Computed values

We ran r²SCAN on a free-standing 2D crystal of MoReS4 and found that its work function is 4.53 eV.